Computed values

When a neutral sulfur-on-tungsten antisite defect (site 2 of 2) in NbW₂VS₈ in P3m1 (36-site supercell, all Δμ = 0 relative to the elemental phases) is calculated with PBE (remark: doubtful: it includes the strain energy of another functional's geometry), the energy of formation is 5.73 eV.
We ran PBEsol on neutral interstitial silicon in Co₄Zr₆GeSi₅ in Cm (48-site supercell, all Δμ = 0 relative to the elemental phases) and found that its energy of formation is 0.87 eV.
We ran PBEsol on neutral hydrogen in an interstitial position in tausonite (TiSrO₃) (40-site supercell, all Δμ = 0 relative to the elemental phases) and found that its energy of formation is 3.21 eV.
When a neutral H interstitial in Ba3HfSn2O9 in P4/mmm (30-atom cell, from the pure elements) is calculated with MACE-MPA-0 (machine-learned potential), the energy of formation is 0.34 eV.